{"compound": "CdPSe3 on WSTe", "method": "r2SCAN+rVV10", "interlayer adhesion energy [meV/Å²]": 15.2, "interlayer separation [Å]": 3.76, "interface dipole [eV]": 0.0290}